Calculated properties

r2SCAN+U run on V2HfBa3O9 (space group C2, no. 5) finished: magnetic moment = 0.00 μB per atom